Simulation summary

Compound  Symmetry  System  Method  Remark  Result
second transition state in the aqueous cleavage of the Si-Sb bond of SiF3-SbH2 (a cluster model of antimony-doped silicon) by water  -  3 further explicit waters, in pure water, associative path; at this point: Si-Sb breaks  ωB97M-V/SMD//B3LYP-D4  -  Si-Sb Wiberg bond order (bond to the leaving group) 0.21; intrinsic atomic orbital charge on the central Si 2.04 e; intrinsic atomic orbital charge on the leaving Sb -0.44 e
NH$_{3}$-assisted hydrolysis of the Si–N bond in the silicon nitride cluster model Si(NH$_{2}$)F$_{2}$-N(SiH$_{3}$)$_{2}$ in aqueous solution  -  3 further explicit waters, etchant at 1 mol/L, associative path  r²SCAN-D4/SMD//B3LYP-D4  this method missed its lab check; the change with temperature is unreliable; ωB97M-V's Si-N barriers are far below those from measured etch rates  log10 of the Eyring rate per bond in s⁻¹ (80 °C, 1 mol/L of etchant) 6.6
Al  Fm-3m  Ge randomly substituted for Al, 12.0 per 100 lattice sites  DFT (PBEsol)  -  typical distance from Ge to the nearest Ge 3.00 Å; typical distance from Ge to the nearest Al 2.80 Å; typical distance from Al to the nearest Al 2.82 Å
amorphous In-Ga mixed oxide with a molar In-to-Ga ratio of 1:2  -  O atom (bonded to 2 In and 2 Ga; to 2 In and 1 Ga without the defect; 3.58 Å from the defect) at interstitial H (charge -1; as a hydroxyl; nearest metals Ga at 2.4 Å, Ga at 2.5 Å, Ga at 2.7 Å, Ga at 2.8 Å and In at 3.2 Å)  HSE06 on r²SCAN geometries  such values missed their lab check; a learned potential made the glass; it may ionize in a larger cell; metals trap two of the electrons, and in HSE06 such forms are almost never as stable as charge +1  quadrupole coupling C_Q of ¹⁷O -3.44 MHz
C dangling bond with three Si back bonds near the interface of SiO$_{2}$ on 4H-SiC{0001} polar faces  -  0.8 Å into the 4H-SiC from interface 2, the C face, (000-1), of 4H-SiC against SiO2, total charge 0, reaction: C• + NH3 → C-NH2 + H  RPBE  one path at one site in one model; not checked against measurements  energy of the initial state relative to the neutral dangling bond alone and NH3 in the gas 1.78 eV; energy of the transition state relative to the neutral dangling bond alone and NH3 in the gas 3.50 eV; energy of the final state relative to the neutral dangling bond alone and NH3 in the gas 2.83 eV
monoclinic HfO2  P21/c  interstitial W, charge 0, atom: W with 6 O at 2.07 to 2.26 Å and 4 Hf at 2.60 to 2.83 Å, part of the defect  r²SCAN ΔSCF  such values missed their lab check, which had only other elements; the ground state's spin is unsure  core-level W 4f binding-energy shift (relative to W on Hf's site at charge +2) -6.25 eV; initial-state part of the W 4f shift (relative to W on Hf's site at charge +2) -5.80 eV; final-state (screening) part of the W 4f shift (relative to W on Hf's site at charge +2) -0.45 eV
zinc-blende SiGe  F-43m  P on Ge's site next to interstitial O, an ordered alloy, charge 0, spin 1/2, about Cs symmetry, nucleus: P with 1 O at 1.59 Å and 3 Si at 2.31 to 2.32 Å, part of the defect and with the most spin  HSE06 hybrid DFT  this charge is never the stable one; probably depends on the cell's size; sensitive to the k-mesh  net spin on the atom (in its Voronoi cell) 0.116 electrons; net s spin on the atom (in its PAW sphere) 0.016 electrons; net p spin on the atom (in its PAW sphere) 0.028 electrons; net d spin on the atom (in its PAW sphere) 0.012 electrons
adsorbed Sn cluster of size n = 5 on an isolated MoS$_{2}$ monolayer with a 1/16 fraction of S vacancies in its top S plane  -  lowest form found, unreacted with the surface  r²SCAN+rVV10  this method missed its lab check; each separated part has a vacancy of its own  binding energy per atom against isolated adatoms (positive if bound) -0.35 eV; energy to split into adsorbed clusters of 3 and 2 atoms 0.49 eV
aqueous oxidation of the Si-Si bond of SiH-Si under the dimer of a nine-atom cage cut from Si(100) and capped with H (a cluster model of silicon) by peracetic acid  -  3 further explicit waters, etchant at 1 mol/L, multistep oxidation  PBE0-D3(BJ)/SMD//B3LYP-D4  this method missed its lab check  Gibbs energy barrier at 25 °C (largest rise from the reactants or any minimum reached first) 95.4 kJ/mol; log10 of the Eyring rate per bond in s⁻¹ (25 °C, 1 mol/L of etchant) -3.9
N_O + H near the interface of amorphous HfO$_{2}$ on amorphous In$_{3}$GaZn$_{2}$O$_{8}$  -  0.5 Å into the amorphous In3GaZn2O8 from interface 1  HISS  one site in one model; shallow levels aren't counted; the passivant doesn't stay bonded at the defect; includes a wider rearrangement of the stack; a more oxidized form may be more stable  stable charge with the Fermi level at the VBM of amorphous In3GaZn2O8 6 e; stable charge with the Fermi level at the CBM of amorphous In3GaZn2O8 0.00 e
reaction of SiH$_{2}$I$_{2}$ with PH$_{3}$ to form PH$_{2}$SiH$_{2}$I and HI in the gas phase  -  -  transition-state theory with Eckart tunneling on r²SCAN-D4//ωB97X-D3(BJ)  the same calculation in ωB97M-V missed its lab check on rates  log10 of the rate constant in cm³ molecule⁻¹ s⁻¹ (100 °C, high-pressure limit) -25.0; log10 of the rate constant in cm³ molecule⁻¹ s⁻¹ (200 °C, high-pressure limit) -22.5; log10 of the rate constant in cm³ molecule⁻¹ s⁻¹ (300 °C, high-pressure limit) -20.9; log10 of the rate constant in cm³ molecule⁻¹ s⁻¹ (400 °C, high-pressure limit) -19.7
GaSb (F-43m) with Te on 1.56% of the Sb sites (2.7×10²⁰ cm⁻³)  -  periodic array of neutral dopants, at the undoped r2SCAN+rVV10 lattice, no spin-orbit coupling  LAK on r²SCAN geometries  the same calculation in HSE06 missed its lab check; the sampled k-points may miss some valleys  Fermi level above the valence band edge 1.099 eV; rise of the absorption edge 0.377 eV; optical effective mass of the electrons 0.167 m_e; unscreened plasma energy 1.51 eV
amorphous In-Ga-Zn-O (In:Ga:Zn = 2:1:2)  -  91 O atoms, defect-free, quenched sample 6  r2SCAN meta-GGA  such values missed their lab check; a learned potential made the glass  mean size of the quadrupole coupling C_Q of ¹⁷O (over all) 3.36 MHz; mean size of the quadrupole coupling C_Q of ¹⁷O (over the 39 bonded to 3 metals) 4.50 MHz; mean size of the quadrupole coupling C_Q of ¹⁷O (over the 52 bonded to 4 metals) 2.50 MHz
amorphous In-Ga-Zn-O (In:Ga:Zn = 1:2:1)  -  O atom (neighbours Ga at 1.89 Å (which has 4 O), Ga at 1.92 Å (3 O), Ga at 1.98 Å (5 O); 2.08 Å from the defect) at an O vacancy with one H 2.4 Å away (charge -1; as H on metal; the missing O was bonded to 3 Ga; the metals nearest to the vacant site are Ga at 1.4 Å, Zn at 2.0 Å, Ga at 2.3 Å, Zn at 3.0 Å and Ga at 3.2 Å)  HSE06 on r²SCAN geometries  such values missed their lab check; a learned potential made the glass; metals trap two of the electrons, and in HSE06 such forms are almost never as stable as charge +1  quadrupole coupling C_Q of ¹⁷O 5.54 MHz; field-gradient asymmetry η 0.50
HCl on Si-terminated CoSi$_{2}$(111) with 9.0 Cl atoms per nm² preadsorbed  -  1.12 nm² cell  optB88-vdW//rev-vdW-DF2  the same calculation in rev-vdW-DF2 missed its lab check on clean surfaces; the surface itself rearranges; may include a further rebuilding of the surface  adsorption energy (negative if bound) -0.22 eV; change in adsorption energy from the clean surface (positive if weaker) 0.03 eV
defective BaZrO$_{3}$ in the perovskite structure with 1 Ba vacancy and 2 Zr-site Nb per 8 f.u.  -  lowest arrangement found, stress-free, space group R-3m, pseudocubic axes a ≤ b ≤ c  r²SCAN+rVV10  not checked against measurements  lattice constant a 4.150 Å; lattice constant b 4.150 Å; lattice constant c 4.150 Å; volume per formula unit 71.46 Å³; mean bond angle at the anions that join octahedra 174.9 degrees; largest deviation of a cell angle from 90° 0.2 degrees
clean W(110) surface  -  C atom (in C8H21N2Si; bonded to 2 H, N and C; C-N 1.46 Å, C-C 1.52 Å; one of 2 alike) of reacted SiH2(NEt2)2 (split into C8H21N2Si (on W) and H (on W)), coverage 0.67 per nm²  r²SCAN+rVV10  other products may be lower  shortest bond length C-H 1.09 Å; longest bond length C-H 1.10 Å; height above the adsorbate-free surface's top heavy atom 4.3 Å
NbSi2  P6222  Ru on Si's site, rich limits set by the pure elements or spontaneous vacancies, ignoring other compounds  r2SCAN meta-GGA  not checked against measurements  solution energy (Nb-rich, Ru from bulk Ru) 1.11 eV; solution energy (Si-rich, Ru from bulk Ru) 1.91 eV
GaMe3 adsorbed on GaN(10-10), with one OH on each top Ga and one H on each top N  -  coverage 1.01 per nm², intact  ωB97M-V//r²SCAN+rVV10  not checked against measurements  adsorption energy (negative if bound) -1.02 eV
hydroxylated α-Al$_{2}$O$_{3}$(0001) (15.3 bridging OH/nm²)  -  C atom (in a molecule with no bond to the surface; bonded to 3 H and N; one of 4 alike) of intact adsorbed Hf(NEtMe)4, coverage 0.73 per nm²  r²SCAN ΔSCF on r²SCAN+rVV10 geometries  not checked against measurements  core-level C 1s binding-energy shift (relative to C bonded to 3 H and N in gaseous Hf(NEtMe)4, a mean over 4 such atoms) -0.80 eV; initial-state part of the C 1s shift (relative to C bonded to 3 H and N in gaseous Hf(NEtMe)4, a mean over 4 such atoms) 0.00 eV; final-state (screening) part of the C 1s shift (relative to C bonded to 3 H and N in gaseous Hf(NEtMe)4, a mean over 4 such atoms) -0.80 eV
beta-Ga$_{2}$O$_{3}$  C2/m  Al substituting for Ga complexed with Zn substituting for Ga, charge 0, spin 1/2, on the Ga site with 4 O at a mean 1.84 Å and the Ga site with 6 O at a mean 2.00 Å, about C1 symmetry, nucleus: Ga with 4 O at 1.83 to 1.87 Å, 3.26 Å from the atom with the most spin  PBEsol on HSE06 geometries  the isotropic part lacks core polarization  isotropic ⁶⁹Ga hyperfine coupling a -25.4 MHz; axial ⁶⁹Ga hyperfine coupling b (A∥ = a + 2b) 0.81 MHz
4H-SiC(11-20) with hydrogen surface termination  -  reaction NH3(g) + H* → NH2* + H2(g) (exchange with a surface group; the two bonds swap partners) at a surface Si atom, 1.07 nm² cell  r²SCAN+rVV10  its k-points omit Γ, so the gap may be too wide  lowest unoccupied level of the slab (after the step, with any gaseous product gone, relative to vacuum) -1.39 eV
Mo  Im-3m  ordered alloy formed by replacing 1 out of every 16 Mo atoms with Ir, neutral Mo15Ir cell of symmetry Pm-3m, in tension along [100], other stresses relaxed  r2SCAN meta-GGA  -  true tensile stress (at 1% tensile strain) 3.52 GPa; true tensile stress (at 2.5% tensile strain) 8.48 GPa; true tensile stress (at 5% tensile strain) 15.7 GPa; true tensile stress (at 7.5% tensile strain) 21.1 GPa; true tensile stress (at 10% tensile strain) 24.5 GPa; true tensile stress (at 11.2% tensile strain) 25.3 GPa
pristine (-111) facet of m-ZrO$_{2}$  -  F atom (bonded to 3 Zr of the surface) of reacted CF2 (split into CF (on O and Zr) and F (on Zr)), coverage 0.75 per nm²  PBEsol ΔSCF on r²SCAN+rVV10 geometries  its lab check passed, but had no case like this; other products may be lower  core-level F 1s binding energy (from the vacuum level of the adsorbate-free surface, calibrated to one measured line) 689.02 eV
AlN  -  C substituting for N complexed with Hf substituting for Al, charge +1, spin 1/2, about C3v symmetry, nucleus: C with 3 Al at 1.97 Å and 1 Hf at 2.09 Å, part of the defect and with the most spin  r²SCAN on HSE06 geometries  in a test radical the isotropic part was over 25% off the all-electron value  isotropic ¹³C hyperfine coupling a 98.9 MHz; axial ¹³C hyperfine coupling b (A∥ = a + 2b) 59.2 MHz
Pca2₁ HfO$_{2}$ with Y on 6.25% and Mo on 3.12% of the cation sites  -  stress-free, one quasi-random Hf29Y2MoO64 cell  HSE06 hybrid DFT  not checked against measurements  mean optical permittivity 4.47
the gas-phase oxidative addition Rh(MeCp) + CH4 → RhH(MeCp)(CH3)  -  -  ωB97X-D3(BJ)  -  Hirshfeld charge on the Rh in the first reactant 0.23 e; C-H distance (reacting bond in the second reactant) 1.10 Å; C-H Mayer bond order (reacting bond in the second reactant) 1.00; Hirshfeld charge on the C in the second reactant -0.17 e
Ni(iPr-amd)2 adsorbed on Ni/Si-terminated NiSi(111) precovered with 2.6 H per nm²  -  1.54 nm² cell, iPr-amd: N,N'-diisopropylacetamidinate  optB88-vdW//rev-vdW-DF2  the same calculation in rev-vdW-DF2 missed its lab check on clean surfaces; the layer rearranges into a higher form than its reference, and a lower one may exist; it binds differently on the clean surface  change in adsorption energy from the clean surface (positive if weaker) 0.02 eV
uncoated RuAl(110) substrate  -  ordered monolayer of the sulfonic acid C12H26O3S (R-SO3H → RSO3* + ½ H2, R = dodecyl), 3.99 molecules per nm², 1 per cell  BEEF-vdW on rev-vdW-DF2 geometries  this kind of calculation missed its lab check; r2SCAN+rVV10's magnetism here may be an artefact; such changes were mostly too negative  change in work function on coating -2.35 eV
HCl-induced Mo–N bond rupture in the oxidized molybdenum nitride surface model MoO$_{2}$(OH)-NHMoO$_{2}$OH under aqueous conditions  -  3 further explicit waters, etchant at 1 mol/L, its parts already together, a path on which the metal first binds the new group  LC-ωPBE-D3(BJ)/SMD//B3LYP-D4  this method missed its lab check; includes the metal's uptake of water; the metal may hold too few waters; forms with a further bridge, which can be much lower, were left out  Gibbs energy of the reactant complex relative to the separated reactants (25 °C) -38.5 kJ/mol; Gibbs energy of the first transition state relative to the separated reactants (Mo-Cl forms, 25 °C) -13.8 kJ/mol; Gibbs energy of the intermediate relative to the separated reactants (with the bond whole and a new group other than water on the metal, 25 °C) -34.5 kJ/mol; Gibbs energy of the second transition state relative to the separated reactants (Mo-N breaks and H transfer, 25 °C) -12.4 kJ/mol; Gibbs energy of the product complex relative to the separated reactants (25 °C) -93.0 kJ/mol
fluorine interstitial in the subsurface region of IrSi(011) (Si-terminated)  -  axes b < a < c, the most weakly bound atom of an adsorbed layer of 5.1 F atoms/nm² (4 per cell), with the others left on the surface, most stable site up to 2.15 Å deep  r²SCAN+rVV10 on rescaled rev-vdW-DF2 geometries  the same calculation in rev-vdW-DF2 missed its lab check on pure metals; a host atom moved far off its site  energy relative to F on the surface 3.83 eV
one Sn adatom at the A step of Cu(111), the step with a square microfacet  -  -  r²SCAN+rVV10  -  energy at the step's foot relative to the terrace -0.908 eV